* VV (q = 0) in 3C-SiC with one back Ge and strain components (−2%, +2%, −2%): VASP (PBE) longitudinal zero-field splitting 1537 MHz, E (ZFS) 105 MHz